Calculated properties

[GGA-PBE] orthorhombic NiHf2 (Fddd): bulk modulus = 133 GPa